First-principles data

Compound  Symmetry  Case  Method  Remark  Result  expt.
NbVMo$_{4}$  P2$_{1}$/m, no. 11  +2.4% biaxial strain in the (001) plane, other dimensions held  DFT (r2SCAN)  -  density of states within about 0.4 eV of the Fermi level 0.594 states/eV per atom; mean in-plane stress, positive in tension 11.82 GPa  -
Y6CoBiSb  P-6  +3% biaxial strain in the (10-10) plane  optB88-vdW  doubtful: the average over energy may be far from the value at the Fermi level itself, and can even change the other way  density of states within about 0.2 eV of the Fermi level 1.288 states/eV per atom  -
Nb2O5  C2/m  -  DD-r2SCANH  doubtful: a label or description may not fit the structure that was computed  calculated band gap 5.10 eV  Nb2O5 (U3O8 type): band gap = 3.3 eV
Ir$_{4}$P$_{4}$Se$_{3}$S  R3, no. 146  -  evGW0@PBEsol  -  calculated band gap 1.91 eV  -
In$_{5}$AlP$_{4}$As$_{2}$  P3m1, no. 156  +3% biaxial strain in the (11-20) plane  DFT (r2SCAN)  -  energy relative to the unstrained cell 18.87 meV/atom; mean in-plane stress, positive in tension 3.805 GPa  -
GaS  P-3m1  -  r2SCAN+D3(BJ)  -  bulk modulus 38 GPa  GaS (P63/mmc): bulk modulus = 37 GPa
NbS$_{3}$-I  P-1, no. 2  +1.6% biaxial strain in the (001) plane, other dimensions held  r2SCAN+D3(BJ)  -  energy relative to the unstrained cell 5.004 meV/atom; mean in-plane stress, positive in tension 2.764 GPa  -
Zr$_{5}$Ni$_{3}$  P4/mmm, no. 123  -  SevenNet-0 (machine-learned potential)  -  volume 18.3 Å³ per atom  -
Y2S2Te  P-3m1  -  DFT (PBEsol)  -  bulk modulus 66 GPa  -
MnAuSe$_{4}$  P2/m, no. 10  spins 120° spiral  DFT (LDA)  -  density of states within about 0.4 eV of the Fermi level 0.523 states/eV per atom; largest spin moment on one atom 2.046 μB; energy relative to the parallel start 72.87 meV per Mn atom  -
UAs$_{2}$  P4/nmm, no. 129  -  MACE-MPA-0 (machine-learned potential)  -  shear modulus (Hill average) 54.75 GPa; Young's modulus (Hill average) 138.5 GPa; elastic constant C11 168.9 GPa; elastic constant C12 98.09 GPa; elastic constant C13 49.52 GPa; elastic constant C33 160.2 GPa  -
In$_{7}$Te  Fm-3m, no. 225  -0.8% uniaxial strain along [111]  PET-OMat-S (machine-learned potential)  -  energy relative to the unstrained cell 0.155 meV/atom; uniaxial stress, positive in tension -0.214 GPa  -